Simulation summary

r2SCAN on r2SCAN+rVV10 geometries run on α-cristobalite SiO2(101) with 4.9 single silanols per nm², surface O atom (bonded to Si, and to Si of the adsorbate; 0.1 Å above the adsorbate-free surface's top heavy atom) beside the adsorbed product of the step O-H* + SiMe3(OEt) → O-SiMe2(OEt)* + CH4, coverage 0.61 per nm² (remark: the product may have lower forms) finished: Bader charge on O in the ground state = -1.63 e, net Bader charge of the core-ionized oxygen atom, core-hole charge included = -0.90 e
r²SCAN run on amorphous HfO2 and amorphous SiO2 between TiN(001) electrodes with 1.7 more O per nm², O atom (bonded to 1 Al at 1.89 Å, 2 Hf at 2.07 to 2.16 Å and 1 Ti at 2.22 Å; bonded to the added Al; 2.1 Å into the amorphous HfO2 from the electrode's outer plane) at Al on N's site (2.3 Å into the amorphous HfO2 from the electrode's outer plane) in a stack (remark: one small model of the interface; includes a wider rearrangement of the stack; atoms move off their sites) finished: Bader charge on O in the ground state = -1.51 e, number of electrons gained by the core-ionized atom in bands within ~1 eV of E_F = 0.00
r²SCAN run on wurtzite ZnO in No. 186, Ta atom occupying a Zn lattice site (Ta_Zn), charge +3, atom: O with 1 Ta at 1.90 Å and 3 Zn at 2.08 to 2.21 Å, 1.9 Å from the defect finished: ground-state Bader charge of O = -1.23 e, Δq_Bader(O) relative to the pristine bulk = 0.04 e
r2SCAN on r2SCAN+rVV10 geometries run on pristine C54 TiSi2(001), O atom (bonded to H and C, and to Ti of the surface) of intact adsorbed CF3COOH, at a coverage of 0.64/nm² (remark: the thin slab distorts; the surface is metastable, as it has a lower form) finished: Bader charge on O in the ground state = -1.19 e, net Bader charge of the core-ionized oxygen atom, core-hole charge included = -0.84 e, change in adsorbate Bader electron population from the ground state to the core-hole state (overestimates electron transfer) = 0.47
r2SCAN on r2SCAN+rVV10 geometries run on Ru(0001), with a quarter layer of O in hcp hollows (2×2), O atom (bonded to Mo) of intact adsorbed MoO2Cl2, coverage 0.99 per nm² (remark: at best metastable, as a reacted form is lower) finished: Bader charge on O in the ground state = -0.75 e, net Bader charge of the core-ionized oxygen atom, core-hole charge included = -0.59 e, change in adsorbate Bader electron population from the ground state to the core-hole state (overestimates electron transfer) = 0.97
r²SCAN run on Ni2Al3 in No. 164, O interstitial (O_i), most stable site, O next to 4 Al, host Ni displaced off the lattice sites finished: net Bader charge of oxygen = -1.80 e, O Bader volume = 13.7 Å^3
r²SCAN run on anatase TiO2 in I41/amd, Mg on Ti's site next to a vacancy of O, charge 0 finished: ⟨q_Bader⟩ over 2 O atoms at 1.9 Å from the defect centre = -1.21 e, ⟨q_Bader⟩ over 2 O atoms at 2.4 Å from the defect centre = -1.19 e, ⟨q_Bader⟩ over 2 Ti atoms at 2.6 Å from the defect centre = 2.24 e, Bader charge on a single O atom at 3.1 Å from the defect centre = -1.20 e, ⟨q_Bader⟩ over 4 O atoms at 3.2 Å from the defect centre = -1.19 e, ⟨q_Bader⟩ over 2 Ti atoms at 3.8 Å from the defect centre = 2.32 e
r2SCAN on r2SCAN+rVV10 geometries run on hydroxylated monoclinic HfO2(-111), with 2.3 terminal OH and 2.3 bridging OH per nm², surface O atom (bonded to 2 H and Hf; donating an H bond to O; level with the adsorbate-free surface's top heavy atom) beside reacted HfCl4 (split into Cl3Hf (on Hf and O) and Cl (on Hf)), coverage 0.76 per nm² (remark: other products may be lower) finished: Bader charge on O in the ground state = -1.30 e, net Bader charge of the core-ionized oxygen atom, core-hole charge included = -0.85 e
r2SCAN on r2SCAN+rVV10 geometries run on uncovered, distorted (100) face of TaN in its cubic phase, O atom (bonded to H and C, and to Ta of the surface; donating an H bond to O) of intact adsorbed acetylacetone (enol), at a coverage of 0.65/nm² (remark: the thin slab distorts; the surface is metastable, as it has a lower form; at best metastable, as a reacted form is lower) finished: Bader charge on O in the ground state = -1.18 e, net Bader charge of the core-ionized oxygen atom, core-hole charge included = -0.77 e, change in adsorbate Bader electron population from the ground state to the core-hole state (overestimates electron transfer) = 0.49
r²SCAN run on Ru(0001)/amorphous SiO2/Ru(0001) with an excess of 1.1 O atoms nm⁻², O atom (bonded to 2 Si at 1.64 to 1.65 Å with an angle of 129°; 3.2 Å into the amorphous SiO2 from the electrode's outer plane) in a stack (remark: one small model of the interface) finished: Bader charge on O in the ground state = -1.67 e, number of electrons gained by the core-ionized atom in bands within ~1 eV of E_F = 0.00
r²SCAN run on InGaZnO4 in No. 10, Pt atom occupying a Ga lattice site (Pt_Ga), Ga and Zn ordered in rows, charge -1, atom: O with 2 Zn at 1.89 Å and 1 Ga at 1.90 Å, 2.7 Å from the defect finished: ground-state Bader charge of O = -1.27 e, Δq_Bader(O) relative to the pristine bulk = 0.03 e
r2SCAN on r2SCAN+rVV10 geometries run on clean Cu2O(111), surface O atom (bonded to 4 Cu; 2.5 Å below the surface's top heavy atom; one of 4 alike) (remark: another termination may be more stable; the surface is metastable, as it has a lower form) finished: Bader charge on O in the ground state = -1.09 e, net Bader charge of the core-ionized oxygen atom, core-hole charge included = -0.75 e
r²SCAN run on baddeleyite (ZrO2), H–N complex (H_i–N_O), q = 0, 3-fold coordinated O site, host O–Zr bond lengths 2.05–2.16 Å finished: Bader charge on a single O atom at 2.9 Å from the defect centre = -1.36 e, Bader charge on a single O atom at 3.0 Å from the defect centre = -1.36 e, ⟨q_Bader⟩ over 2 Zr atoms at 3.2 Å from the defect centre = 2.66 e, Bader charge on a single O atom at 3.3 Å from the defect centre = -1.30 e, Bader charge on a single O atom at 3.4 Å from the defect centre = -1.30 e, Bader charge on a single O atom at 3.5 Å from the defect centre = -1.36 e
r2SCAN on r2SCAN+rVV10 geometries run on (111) face of TiN with a full O adlayer, one-third H-capped, occupying the positions of the missing next N layer, surface O atom (bonded to 3 Ti, and to B of the adsorbate; 0.2 Å above the adsorbate-free surface's top heavy atom) beside intact adsorbed BCl3, at a coverage of 1.08/nm² (remark: an idealized termination) finished: Bader charge on O in the ground state = -1.49 e, net Bader charge of the core-ionized oxygen atom, core-hole charge included = -0.92 e
r²SCAN run on β-Ga2O3 in No. 12, Ga–In complex (Ga_i–In_Ga), q = +1, 6-fold coordinated Ga site, host Ga–O bond lengths 1.94–2.07 Å finished: ⟨q_Bader⟩ over 2 O atoms at 3.1 Å from the defect centre = -1.30 e, Bader charge on a single O atom at 3.3 Å from the defect centre = -1.31 e, Bader charge on a single O atom at 3.4 Å from the defect centre = -1.29 e, Bader charge on a single Ga atom at 3.4 Å from the defect centre = 1.90 e, Bader charge on a single O atom at 3.6 Å from the defect centre = -1.31 e, Bader charge on a single Ga atom at 3.7 Å from the defect centre = 1.88 e
r²SCAN run on Os in No. 194, O hopping between interstitial positions, highest TS for [001] diffusion, O–Os coordination number 3 finished: net Bader charge of oxygen = -0.93 e, O Bader volume = 6.6 Å^3
r²SCAN run on hexagonal La2O3, Sb atom occupying a La lattice site (Sb_La), charge -2, on the O site with 4 La at 2.37 to 2.45 Å, atom: O with 1 Sb at 2.17 Å, 5 La at 2.54 to 3.00 Å and 1 O at 2.78 Å, 2.2 Å from the defect finished: ground-state Bader charge of O = -1.37 e, Δq_Bader(O) relative to the pristine bulk = 0.07 e
r²SCAN run on HfZrO4 in Pc, Ga on Hf's site next to Si on Hf's site, polar orthorhombic phase, Hf and Zr in alternate (001) planes, charge -1, atom: O with 1 Si at 1.66 Å, 1 Ga at 1.93 Å and 1 Zr at 2.23 Å, 1.7 Å from the defect finished: ground-state Bader charge of O = -1.48 e, Δq_Bader(O) relative to the pristine bulk = -0.15 e
r²SCAN run on monoclinic HfO2(010) between W(110) electrodes, O atom (bonded to 3 Hf at 2.03 to 2.15 Å; 4.4 Å into the monoclinic HfO2(010) from the electrode's outer plane) in a stack (remark: one small model of the interface) finished: Bader charge on O in the ground state = -1.34 e, number of electrons gained by the core-ionized atom in bands within ~1 eV of E_F = 0.00
r²SCAN run on orthorhombic Hf0.5Zr0.5O2 between TiN(111) electrodes with 5.6 more O per nm², O atom (bonded to 1 Hf at 2.04 Å and 3 Ti at 2.13 to 2.14 Å; 1.2 Å outside the electrode's outer plane that the polarization points towards) in a stack (remark: one small model of the interface; the oxide has a head-to-head domain wall) finished: Bader charge on O in the ground state = -1.39 e
r²SCAN run on CuAl2 in No. 140, O hopping between interstitial positions, highest-energy TS for 3D migration, O coordination: 2 Al + 2 Cu finished: net Bader charge of oxygen = -1.63 e, O Bader volume = 11.7 Å^3
r2SCAN on r2SCAN+rVV10 geometries run on bare α-Al2O3(0001), surface O atom (bonded to 2 Al, and to Si of the adsorbate; 0.3 Å above the adsorbate-free surface's top heavy atom) beside intact adsorbed SiF4, coverage 0.73 per nm² (remark: partly dissociated, with a bond stretched by over 18%; a bond of the surface opens) finished: Bader charge on O in the ground state = -1.65 e, net Bader charge of the core-ionized oxygen atom, core-hole charge included = -0.95 e
r2SCAN on r2SCAN+rVV10 geometries run on Ge(100)-2×1 surface saturated with H–Ge–Ge–OH dimers, all oriented the same way within a row, surface O atom (bonded to Ge, and to Si of the adsorbate; level with the adsorbate-free surface's top heavy atom) beside the adsorbed product of the step O-H* + SiMe3(NMe2) → O-SiMe3* + HNMe2, at a coverage of 0.78/nm² (remark: the product may have lower forms) finished: Bader charge on O in the ground state = -1.45 e, net Bader charge of the core-ionized oxygen atom, core-hole charge included = -0.87 e
r2SCAN on r2SCAN+rVV10 geometries run on OH-terminated 4H-SiC(0001) (one OH per surface Si atom), O atom (bonded to O of the surface; accepting 2 H bonds from O) of adsorbed atomic O, at a coverage of 1.02/nm² (remark: an idealized termination; at best metastable, as a reacted form is lower) finished: Bader charge on O in the ground state = -0.51 e